TiBi2AlO6 in R-3, (11-20)-oriented surface, 11.1-Å-thick slab
functional: PBEsol
surface energy: 0.53 J/m²

Ti2CN in P4/mmm, (110)-oriented surface, 4.3-Å-thick slab
functional: MACE-MPA-0 (machine-learned potential)
surface energy: 2.09 J/m²

sodium bismuth sulfide in Fdd2, (100)-oriented surface, 10.2-Å-thick slab
functional: PBE+D3(BJ)
remark: doubtful: it includes the strain energy of another functional's geometry
surface energy: 0.70 J/m²

hafnium monosilicide in P63/mmc, (11-20)-oriented surface, 7.5-Å-thick slab
functional: PET-OMAD-S (machine-learned potential)
surface energy: 1.76 J/m²

LGSe in R3m, (11-20)-oriented surface, 8.1-Å-thick slab
functional: PET-OMAD-S (machine-learned potential)
surface energy: 0.25 J/m²

marcasite iron(II) disulfide in Pnnm, (001)-oriented surface, 8.5-Å-thick slab
functional: PBE
remark: doubtful
surface energy: 1.36 J/m²

zinc-blende GaN in F-43m, (110) surface, 11.1 Å film
functional: PBEsol
surface energy: 1.95 J/m²

NiAs-type chromium antimonide, (10-10)-oriented surface, 13.7-Å-thick slab
functional: SevenNet-l3i5 (machine-learned potential)
surface energy: 0.95 J/m²

CoCu in C2/m, (100) surface, 14.4 Å film
functional: MEAM (force field)
surface energy: 1.49 J/m²

Rh2O3(II)-type indium(III) oxide, (100)-oriented surface, 15.9-Å-thick slab
functional: PBEsol
surface energy: 1.16 J/m²

gamma-CuBr in F-43m, (110) surface, 6.1 Å film
functional: r2SCAN
surface energy: 0.03 J/m²

monoclinic gallium(III) oxide, (110)-oriented surface, 6.0-Å-thick slab
functional: PET-MAD-S 1.6 (machine-learned potential)
surface energy: 1.33 J/m²

InGaPAs in R3m, (11-20)-oriented surface, 8.3-Å-thick slab
functional: MACE-MPA-0 (machine-learned potential)
surface energy: 0.54 J/m²

Hf2Ga in I4/mcm, (101) surface, 6.2 Å film
functional: PBEsol
remark: doubtful: it includes the strain energy of another functional's geometry
surface energy: 2.00 J/m²

pyrite palladium diselenide, (001)-oriented surface, 15.8-Å-thick slab
functional: r2SCAN
surface energy: 0.29 J/m²

In2GaAl2As5 in Cm, (010)-oriented surface, 8.3-Å-thick slab
functional: PW91
remark: doubtful: it includes the strain energy of another functional's geometry
surface energy: 0.57 J/m²